Q: What does r2SCAN-D4/SMD//B3LYP-D4 give for the wet-etch step in which aqueous H3O⁺ cleaves the Si-Si bond of the Si cluster model Si(SiH3)2F-SiH3 by acid hydrolysis (etchant conc. 1 M, 3 added explicit waters, 2nd alternate to the lowest path located, associative type) (remark: this method missed its lab check; probably too high, as the hydronium must stay beside the bond)?
A: The maximum Gibbs energy rise from the reactants or any minimum to a later transition state at 25 °C is 165.6 kJ/mol.

Task: estimate the ωB97M-V/C-PCM//B3LYP-D4 result for the aqueous cleavage of the Si-O bond of Si(CH3)F2-OSiH3 (a cluster model of a low-k organosilicate) by water (helped by H3PO4) (3 further explicit waters, etchant at 1 mol/L, associative path) (remark: this method missed its lab check).
Answer: maximum Gibbs energy rise from the reactants or any minimum to a later transition state at 25 °C 62.9 kJ/mol and log₁₀(k_TST/s⁻¹) per bond (25 °C, [etchant] = 1 M) 1.8

Task: estimate the ωB97M-V/C-PCM//B3LYP-D4 result for rupture of the silicon–oxygen bond of the low-k organosilicate model compound Si(CH3)2(OH)-OSi(OH)3 by the H2F3⁻ anion in an aqueous medium (extra explicit waters: 3, etchant: 1 M, mechanism: associative, path: alternative to the lowest found) (remark: this method missed its lab check).
Answer: maximum Gibbs energy rise from the reactants or any minimum to a later transition state at 25 °C 73.4 kJ/mol

Q: What does r2SCAN-D4/SMD//B3LYP-D4 give for aqueous-phase OH⁻ attack cleaving the B–O linkage of a B(OH)2-OSi(OH)3 cluster representing borosilicate glass (no further explicit solvent waters, etchant at 1 M, associative pathway) (remark: this method missed its lab check; with so few waters the barrier may be far off)?
A: The maximum Gibbs energy rise from the reactants or any minimum to a later transition state at 25 °C is 52.7 kJ/mol and the log₁₀(k_TST/s⁻¹) per bond (25 °C, [etchant] = 1 M) is 3.6.